First-principles data

According to optB86b-vdW+U, KSmSe2 (space group No. 166) has a magnetization M of 1.27 μB per atom. At the HSE06 hybrid DFT level, InAlBSb3 (space group Cm) shows a calculated lowest direct band-gap energy E_dir of 0.585 eV.